Simulation summary

Experiment gives unstrained GaSb (zincblende, F-43m) a density of 5.614 g/cm³. According to r2SCAN meta-GGA, zinc-blende GaSb [F-43m] (+3% biaxial strain in the (110) plane) has a crystallographic density Dx of 5.269 g/cc, a mean nearest-neighbour (NN) spacing of 2.678 Å, a shortest Ga–X distance (X in the first shell) of 2.678 Å, a distance from gallium to the furthest atom in its first coordination sphere of 2.717 Å and an out-of-plane strain normal to (110) of -1.323 %.

At the r2SCAN meta-GGA level, MnCu2Ba2O2Se2 [I4/mmm] shows a crystallographic density Dx of 6.361 g/cc, a mean nearest-neighbour (NN) spacing of 2.434 Å, a lattice parameter along the a axis of 4.208 Å, a unit-cell parameter c of 19.07 Å and a mean bond length between the Mn site and its 4 nearest neighbours of 2.104 Å.

According to DFT (PBEsol), B3AlP2Sb2 [P3m1] has a crystallographic density Dx of 4.562 g/cc, a mean nearest-neighbour (NN) spacing of 2.094 Å, a lattice parameter along the a axis of 3.271 Å, a unit-cell parameter c of 14.33 Å and a mean bond length between the B site and its 4 nearest neighbours of 2.077 Å.

According to r2SCAN meta-GGA, W5Mo3 [Cmmm] has a crystallographic density Dx of 15.86 g/cc, a mean nearest-neighbour (NN) spacing of 2.736 Å, a lattice parameter along the a axis of 6.327 Å, a lattice constant b of 8.948 Å, a unit-cell parameter c of 4.466 Å and a mean bond length between the Mo site and its 8 nearest neighbours of 2.738 Å.

According to DFT (PBEsol), PtIrRuV [Pmmm] has a crystallographic density Dx of 16.36 g/cc, a mean nearest-neighbour (NN) spacing of 2.669 Å, a lattice parameter along the a axis of 3.752 Å, a lattice constant b of 3.797 Å, a unit-cell parameter c of 3.842 Å and a mean bond length between the Ru site and its 12 nearest neighbours of 2.685 Å.

According to r2SCAN meta-GGA, Zn3HgSe4 [Amm2] has a crystallographic density Dx of 5.781 g/cc, a mean nearest-neighbour (NN) spacing of 2.469 Å, a lattice parameter along the a axis of 4.098 Å, a lattice constant b of 9.808 Å, a unit-cell parameter c of 10.19 Å and a Hg–neighbour distance averaged over the 4 closest atoms of 2.643 Å.

According to r2SCAN meta-GGA, TiCa2O4 [Pbam] has a crystallographic density Dx of 3.768 g/cc, a mean nearest-neighbour (NN) spacing of 2.066 Å, a lattice parameter along the a axis of 5.664 Å, a lattice constant b of 9.486 Å, a unit-cell parameter c of 3.150 Å and a mean bond length between the Ti site and its 6 nearest neighbours of 2.006 Å.

According to r2SCAN meta-GGA, InLaS2 [Pmma] has a crystallographic density Dx of 5.173 g/cc, a mean nearest-neighbour (NN) spacing of 2.890 Å, a lattice parameter along the a axis of 6.113 Å, a lattice constant b of 5.566 Å, a unit-cell parameter c of 5.998 Å and a mean bond length between the In site and its 2 nearest neighbours of 2.866 Å.

At the r2SCAN meta-GGA level, MnPt [P4/mmm] (+1.6% [001] uniaxial strain) shows a crystallographic density Dx of 14.01 g/cc, a mean nearest-neighbour (NN) spacing of 2.728 Å, a shortest Pt–X distance (X in the first shell) of 2.728 Å, a distance from platinum to the furthest atom in its first coordination sphere of 2.823 Å and a ⟨ε⊥⟩ of -0.638 %.

According to HSE06 hybrid DFT, ZnK2SiTe4 [I-42m] has a crystallographic density Dx of 4.356 g/cc, a mean nearest-neighbour (NN) spacing of 2.792 Å, a lattice parameter along the a axis of 8.638 Å, a unit-cell parameter c of 6.968 Å and a K–neighbour distance averaged over the 10 closest atoms of 3.646 Å.

According to HSE06 hybrid DFT, Ag2SrSiSTe3 [Cm] has a crystallographic density Dx of 5.182 g/cc, a mean nearest-neighbour (NN) spacing of 2.488 Å, a lattice parameter along the a axis of 9.597 Å, a lattice constant b of 9.986 Å, a unit-cell parameter c of 6.769 Å and a lattice parameter β (conventional cell) of 132.5 deg.

In experiments on CuGaSe2 (chalcopyrite, I-42d), the density is 5.56 g/cm³. According to r2SCAN meta-GGA, CuGaSe2 [P3m1] has a crystallographic density Dx of 5.467 g/cc, a mean nearest-neighbour (NN) spacing of 2.378 Å, a lattice parameter along the a axis of 3.965 Å, a unit-cell parameter c of 6.498 Å and a mean bond length between the Ga site and its 4 nearest neighbours of 2.482 Å.

According to r2SCAN meta-GGA, MgMn2Zn4O7 [R3m] (remark: not the ground state) has a crystallographic density Dx of 4.922 g/cc, a mean nearest-neighbour (NN) spacing of 1.979 Å, a lattice parameter along the a axis of 3.255 Å, a unit-cell parameter c of 55.99 Å and a mean bond length between the Mn site and its 4 nearest neighbours of 2.033 Å.

At the r2SCAN meta-GGA level, Sn4BN3 [Pm-3m] shows a crystallographic density Dx of 7.874 g/cc, a mean nearest-neighbour (NN) spacing of 2.405 Å, a lattice parameter along the a axis of 4.810 Å and a mean bond length between the Sn site and its 6 nearest neighbours of 2.405 Å.

At the r2SCAN meta-GGA level, In3Al2P2Sb3 [R3m] shows a crystallographic density Dx of 4.735 g/cc, a mean nearest-neighbour (NN) spacing of 2.619 Å, a lattice parameter along the a axis of 4.331 Å, a unit-cell parameter c of 53.47 Å and a mean bond length between the Al site and its 4 nearest neighbours of 2.626 Å.

According to r2SCAN meta-GGA, K2CaI4 [C2/m] has a crystallographic density Dx of 3.497 g/cc, a mean nearest-neighbour (NN) spacing of 3.258 Å, a lattice parameter along the a axis of 15.36 Å, a lattice constant b of 4.599 Å, a unit-cell parameter c of 9.785 Å and a lattice parameter β (conventional cell) of 120.7 deg.

At the r2SCAN meta-GGA level, TiWSi4 [P4/nmm] shows a crystallographic density Dx of 6.946 g/cc, a mean nearest-neighbour (NN) spacing of 2.607 Å, a lattice parameter along the a axis of 3.197 Å, a unit-cell parameter c of 16.10 Å and a mean bond length between the Ti site and its 10 nearest neighbours of 2.672 Å.

According to r2SCAN meta-GGA, Ta2V2CN3 [Pm] has a crystallographic density Dx of 10.88 g/cc, a mean nearest-neighbour (NN) spacing of 2.108 Å, a lattice parameter along the a axis of 5.518 Å, a lattice constant b of 2.884 Å, a unit-cell parameter c of 5.673 Å and a lattice parameter β (conventional cell) of 118.9 deg.

According to r2SCAN meta-GGA, MoHfSi [P-62m] has a crystallographic density Dx of 10.20 g/cc, a mean nearest-neighbour (NN) spacing of 2.622 Å, a lattice parameter along the a axis of 7.032 Å, a unit-cell parameter c of 3.450 Å and a mean bond length between the Hf site and its 11 nearest neighbours of 2.889 Å.

At the r2SCAN meta-GGA level, Zn2Ag2MgSr [P-3m1] shows a crystallographic density Dx of 5.852 g/cc, a mean nearest-neighbour (NN) spacing of 2.818 Å, a lattice parameter along the a axis of 4.547 Å, a unit-cell parameter c of 7.265 Å and a mean bond length between the Ag site and its 7 nearest neighbours of 2.782 Å.

At the r2SCAN meta-GGA level, Ag5Ti [P4/mmm] shows a crystallographic density Dx of 9.477 g/cc, a mean nearest-neighbour (NN) spacing of 2.885 Å, a lattice parameter along the a axis of 2.885 Å, a unit-cell parameter c of 12.36 Å and a mean bond length between the Ti site and its 12 nearest neighbours of 2.886 Å.

At the r2SCAN meta-GGA level, CuIrMg4Ge2 [P-6m2] shows a crystallographic density Dx of 5.994 g/cc, a mean nearest-neighbour (NN) spacing of 2.635 Å, a lattice parameter along the a axis of 4.297 Å, a unit-cell parameter c of 8.633 Å and a mean bond length between the Cu site and its 3 nearest neighbours of 2.481 Å.

According to r2SCAN meta-GGA, Pd2PtZn [P4/mmm] has a crystallographic density Dx of 13.46 g/cc, a mean nearest-neighbour (NN) spacing of 2.738 Å, a lattice parameter along the a axis of 3.872 Å, a unit-cell parameter c of 3.894 Å and a mean bond length between the Zn site and its 12 nearest neighbours of 2.743 Å.

At the r2SCAN meta-GGA level, AlGaCuTi [Pmmm] shows a crystallographic density Dx of 6.030 g/cc, a mean nearest-neighbour (NN) spacing of 2.692 Å, a lattice parameter along the a axis of 3.768 Å, a lattice constant b of 3.848 Å, a unit-cell parameter c of 3.954 Å and a mean bond length between the Ti site and its 12 nearest neighbours of 2.727 Å.